Simulation summary

formula, symmetry, case, theory, remark, calculated E_g [eV], measured
Fe2CoNi, Fm-3m, at 6 GPa, r2SCAN, -, 0.00, -
orthorhombic ScYLa2O6, "Amm2, #38", at a pressure of 5 GPa, LDA, -, 3.29, -
rhombohedral AlCuAsCl, "R3m, #160", -2.4% equibiaxial strain in (0001), HSE03, -, 1.87, -
rhombohedral Sn2GeSi, "R3m, #160", +1.2% equibiaxial strain in (0001), PBE0, -, 0.42, -
VSbO3, P4mm, -, LDA, not the ground state, 0.00, -
tetragonal Ni3Pt3Fe2, "P4mm, #99", uniaxial [001] strain of -1%, PBE, -, 0.00, -
AlCl3, C2/m, -, HSE06, -, 6.58, -
beta-Si3N4, P63/m, started as P63/m, HSE06@PBE, -, 5.79, Si3N4 (amorphous): band gap = 5.0 eV (stoichiometric)
orthorhombic NbHf3O8, "Amm2, #38", +0.75% equibiaxial strain in (001), WC, -, 0.00, -
orthorhombic Zr2SrBaO6, "Amm2, #38", -, PBE0@PBE, -, 5.85, -
ZrMoN2, P4/mmm, on the lattice of ZrTiN2, PBEsol, -, 0.00, -
hexagonal Cu3Co3NbTa, "P-6m2, #187", +2.4% equibiaxial strain in (11-20), PBEsol, -, 0.00, -
trigonal Cd3BeS2Se2, "P3m1, #156", +1% equibiaxial strain in (11-20), HSE06@PBE, -, 1.68, -
In8Te3Se3S2, Pm, -, PBE+D3(BJ), -, 0.26, -
coesite (SiO2), "C2/c, #15", -, PBEsol, -, 5.56, SiO2 (phase not stated): band gap = 8.8 eV
Sn2GeTe3, P-3m1, +1.6% biaxial strain in the (10-10) plane, PBE+rVV10L, -, 0.00, -